First-principles data

PET-MAD, on a structure that it relaxed and DFT didn't predicts that the (11-20) face of AsNiPPa2 (space group P63/mmc) has a MLIP adsorption energy E_ads of H at the MLIP-relaxed geometry of -1.09 eV, a MLIP adsorption energy E_ads of O at the MLIP-relaxed geometry of -3.67 eV and a CO adsorption energy from relaxation with a machine-learned potential of -3.09 eV.